AuAg7 in Fm-3m, neutral Au vacancy, 32-atom cell, Au-rich by MACE-MPA-0 (machine-learned potential) -> defect formation energy 1.02 eV
Sn3PtS4Se4 in No. 6, neutral S vacancy defect (site 1 of 4), 24-atom host supercell, chemical potentials taken from the elemental phases by rVV10 -> defect formation energy 1.23 eV
ScMnF5 in No. 15, neutral Cu interstitial, 28-atom host supercell, chemical potentials taken from the elemental phases by HSE06 hybrid DFT (remark: doubtful: it includes the strain energy of another functional's geometry) -> defect formation energy 3.10 eV
MoNi6Al in No. 123, neutral Mo-on-Al antisite, 32-atom host supercell, chemical potentials taken from the elemental phases by r2SCAN meta-GGA -> defect formation energy 2.91 eV
Al4PAs2Sb in No. 38, neutral P-on-Al antisite (next to 2 As and 2 P), 32-atom host supercell, chemical potentials taken from the elemental phases by DFT (PBEsol) -> defect formation energy 2.62 eV
Ga8TeSe5S2 in No. 6, neutral S vacancy defect (site 2 of 2), 32-atom host supercell, chemical potentials taken from the elemental phases by HSE06+D3(BJ) (remark: doubtful: it includes the strain energy of another functional's geometry) -> defect formation energy 3.77 eV
Ti2Pd2GaBi in I-42d, neutral Ti-on-Bi antisite, 24-atom cell, from the pure elements by HSE06 hybrid DFT (remark: doubtful: it includes the strain energy of another functional's geometry) -> defect formation energy 2.38 eV
Si4Ge3Sn in No. 35, neutral Sn vacancy defect, 32-atom host supercell, chemical potentials taken from the elemental phases by r2SCAN meta-GGA -> defect formation energy 3.05 eV
Ce4Rh12Si in No. 229, neutral Rh vacancy defect (12-fold site), 34-atom host supercell, chemical potentials taken from the elemental phases by PET-OMat-S (machine-learned potential) -> defect formation energy 1.25 eV
K4CdBr6 in R-3c, neutral Cd vacancy, 44-atom cell, from the pure elements by DFT (PBEsol) -> defect formation energy 4.68 eV
MgLaGa2Al in No. 119, neutral Mg-on-Ga antisite, 25-atom host supercell, chemical potentials taken from the elemental phases by r2SCAN meta-GGA -> defect formation energy 1.13 eV
Au7CuAl2 in No. 139, neutral Cu-on-Au antisite (11-fold site), 30-atom host supercell, chemical potentials taken from the elemental phases by r2SCAN meta-GGA -> defect formation energy 0.38 eV
Ba2Au3Zn4Al in No. 115, neutral Zn vacancy defect (site 2 of 3), 40-atom host supercell, chemical potentials taken from the elemental phases by r²SCAN+SOC -> defect formation energy 0.69 eV
SrMg2Ti2O7 in No. 44, neutral Sr interstitial, 24-atom host supercell, chemical potentials taken from the elemental phases by SOGGA (remark: doubtful: it includes the strain energy of another functional's geometry) -> defect formation energy 3.54 eV
Ni2AgAl3 in No. 156, neutral Ni-on-Ag antisite, 24-atom host supercell, chemical potentials taken from the elemental phases by r2SCAN meta-GGA -> defect formation energy -0.14 eV
In5P3AsSb in No. 8, neutral P vacancy defect (site 2 of 3), 30-atom host supercell, chemical potentials taken from the elemental phases by r2SCAN meta-GGA -> defect formation energy 2.64 eV